Simulation summary

a single W adatom on Cu(111) with Ru in a quarter of its top layer | GGA-PBEsol (remark: the same calculation in r2SCAN+rVV10 missed its lab check on metal adatoms; the added element's arrangement is assumed; one such structure, met by chance) | atomic adsorption energy with respect to the isolated atom, once incorporated into or reconstructing the surface -6.696 eV